r2SCAN ΔSCF on r2SCAN+rVV10 geometries predicts that a Cl atom (bonded to Mo, and to Ni of the surface) of intact adsorbed MoCl5 on bare NiSi(010), in the setting Pnma, whose b is the shortest axis (coverage 0.89 per nm²) (remark: not checked against measurements; the thin slab distorts; the surface is metastable, as it has a lower form; partly dissociated, with a bond stretched by over 18%; at best metastable, as a reacted form is lower) has a Cl 2p3/2 binding energy plus the adsorbate-free surface's work function minus the 2p3/2 binding energy of Cl bonded to H in gaseous HCl of -4.31 eV, an initial-state contribution to the Cl 2p3/2 core-level shift relative to Cl bonded to H in gas-phase HCl, with the work function of the adsorbate-free surface added of -0.22 eV and a final-state contribution to the Cl 2p3/2 core-level shift relative to Cl bonded to H in gas-phase HCl, with the work function of the adsorbate-free surface added of -4.09 eV. binary-encounter-Bethe (BEB) theory on Hartree-Fock orbitals with an ωB97M-V threshold gives gaseous WHF2 (name: difluorohydridotungsten) (remark: not checked against measurements; Hartree-Fock's electronic state may differ from DFT's; a ground state's spin is unsure) a total electron-impact ionization cross section Q$_{ion}$(10 eV) of 0.0760 Å², a total electron-impact ionization cross section Q$_{ion}$(12 eV) of 0.284 Å², a total electron-impact ionization cross section Q$_{ion}$(15 eV) of 0.848 Å², a total electron-impact ionization cross section Q$_{ion}$(20 eV) of 2.02 Å², a total electron-impact ionization cross section Q$_{ion}$(30 eV) of 4.14 Å² and a total electron-impact ionization cross section Q$_{ion}$(50 eV) of 5.99 Å². ωB97M-V/SMD//B3LYP-D4 with 12 explicit outer waters predicts that the substitution of F⁻ for H$_{2}$O in [LaF$_{2}$(H$_{2}$O)$_{6}$]⁺ to form [LaF$_{3}$(H$_{2}$O)$_{5}$] in aqueous solution (remark: this method missed its lab check; the method's mean absolute error on like measurements is 1.8 log units) has a log K for binding at 25 °C of 2.5 and a standard free energy of reaction (ΔG°_r, 25 °C) of -14.0 kJ mol⁻¹. PBEsol gives wurtzite-type AlN with magnesium substituted on 4.17% and tin on 4.17% of the cation sites (zero pressure, one Al$_{44}$Mg$_{2}$Sn$_{2}$N$_{48}$ SQS) (remark: not checked against measurements) a lattice parameter a of 3.138 Å and a c-axis lattice constant of 5.021 Å. r²SCAN predicts that the B1/fcc heterointerface with TaC(001) ∥ Rh(111) (layers listed bottom to top, 3:5 commensurate supercell, up to 2.2% strain, close-packed directions misaligned by 14° between successive crystals) (remark: this method missed its lab check; an idealized interface; it has moments that may be an artifact) has a work of adhesion W$_{ad}$ of the TaC (lower)/Rh (upper) interface of 3.06 J/m². r2SCAN-D4//PBE0-D3(BJ) gives the gas-phase reaction SiH3(OtBu) → SiH3 + OtBu (remark: not checked against measurements) a BDE at 298 K of 429.2 kJ mol⁻¹. r2SCAN+rVV10 gives the reaction O-H* + EtI → O-C2H5* + HI (EtI = iodoethane) on amorphous Al$_{2}$O$_{3}$ with 7.2 OH per 100 Å² of surface (1.11 nm² surface unit cell) (remark: one patch of a glass that a learned potential made; other bonds change too; the slab has a lower form) a C–O bond length of the newly formed bond in the product of 1.40 Å. binary-encounter-Bethe (BEB) theory on Hartree-Fock orbitals with an ωB97M-V threshold predicts that gaseous Si5H12 (name: neopentasilane) (remark: not checked against measurements) has a peak electron-impact total ionization cross section (TICS) of 21.4 Å² and an electron energy at the ionization cross section maximum of 58 eV. BEEF-vdW on rescaled rev-vdW-DF2 geometries predicts that a single antimony atom substituted into the rhodium lattice 2.2 Å beneath the (111) face (remark: the same calculation in rev-vdW-DF2 missed its lab check on pure metals) has a substitution energy of Sb for Rh (Sb referenced to gas-phase SbH$_{3}$ minus 3/2 H$_{2}$, Rh to solid Rh) of -1.99 eV and an impurity segregation energy, E(this site) − E(same site type 4.3 Å deep) of -0.22 eV. rev-vdW-DF2 predicts that PF$_{3}$ adsorbed on PtSi(011) with Si termination (axes b < a < c) (1.58 nm² surface supercell) (remark: not checked against measurements; lies above a mixture of thinner and denser layers in rev-vdW-DF2) has a mean energy of adsorption per adsorbed species at 1.3 nm⁻² (more negative = stronger binding, zero = unbound) of -0.33 eV, a mean energy of adsorption per adsorbed species at 1.9 nm⁻² (more negative = stronger binding, zero = unbound) of -0.33 eV, a mean energy of adsorption per adsorbed species at 2.5 nm⁻² (more negative = stronger binding, zero = unbound) of -0.46 eV, a mean energy of adsorption per adsorbed species at 3.2 nm⁻² (more negative = stronger binding, zero = unbound) of -0.47 eV, a mean energy of adsorption per adsorbed species at 3.8 nm⁻² (more negative = stronger binding, zero = unbound) of -0.51 eV and a mean energy of adsorption per adsorbed species at 4.4 nm⁻² (more negative = stronger binding, zero = unbound) of -0.47 eV. rev-vdW-DF2 gives conversion of the ring substituent C(CH$_{2}$)(CH$_{3}$) to C(CH$_{2}$)$_{2}$ in adsorbed cyclo[C(C(CH$_{2}$)(CH$_{3}$))CHCHC(CH$_{3}$)CHCH] by O*, with formation of OH*, on Ru(10$\bar{1}$5) (remark: not checked against measurements) a surface reaction energy ΔE, each adsorbate in its own cell of 0.03 eV. PBE0-D3(BJ)//ωB97X-D3(BJ) predicts that the addition WOCl$_{4}$(g) + BH$_{3}$(g) → WH(BH$_{2}$O)Cl$_{4}$(g) (remark: not checked against measurements; a species has a lower, rearranged form) has a ΔH of reaction at 298 K of -35.5 kJ mol⁻¹.